Simulation summary

LaCrO3 (lanthanum chromium oxide) [#221], (210)-oriented surface, top layer half a layer of LaO, then CrO2, from the bulk band edges by r2SCAN+U => ionization potential 3.52 eV
LiGdCl4 (lithium gadolinium chloride) [#88], (001)-oriented surface, top layer 2 Cl, then LiGd, from the bulk band edges by DFT-r2SCAN => ionization potential 8.35 eV
BiSiTe3(10-17) [#148], top layer Te, then Te (out of SiTe), Si (out of SiTe), BiTe and Te, from the bulk band edges by DFT-HSE06 => ionization potential 5.18 eV
NaMo6Cl13 (sodium molybdenum chloride) [#2], (001)-oriented surface, top layer Cl, then Cl and Cl, from the bulk band edges by r2SCAN+U+rVV10 => ionization potential 6.51 eV
BaAu2P4 (barium gold phosphide) [#70], (013)-oriented surface, top layer P, then P and BaAu2, from the bulk band edges by DFT-HSE06 => ionization potential 4.37 eV
scheelite NbLaO4(001), top layer 2 O, then LaNb, from the bulk band edges by DFT-HSE06 => ionization potential 8.07 eV
CsTmZnTe3 (cesium thulium zinc telluride) [#63], (010)-oriented surface, top layer half a layer of Cs, then half a layer of Cs and 2 Te, from the bulk band edges by DFT-HSE06 (remark: 4f levels left out) => ionization potential 2.79 eV
AlAgSeS(110) [#9], top layer Ag, then Se and Ag, from the bulk band edges by DFT-r2SCAN => ionization potential 5.85 eV
V2O5 (vanadium oxide) [#43], (110)-oriented surface, top layer O, then O and V, from the bulk band edges by DFT-HSE06 => ionization potential 9.74 eV
AlWO4 (aluminum tungsten oxide) [#65], (010)-oriented surface, top layer O, then AlWO2, from the bulk band edges by r2SCAN+U => ionization potential 6.58 eV
rucklidgeite (PbBi2Te4) [R-3m], (0001) surface, ending in Te over Bi, from the bulk band edges by r2SCAN+rVV10 => ionization potential 5.13 eV
wolframite-type WMgO4(110) [#13], top layer O, then O, from the bulk band edges by DFT-r2SCAN => ionization potential 8.78 eV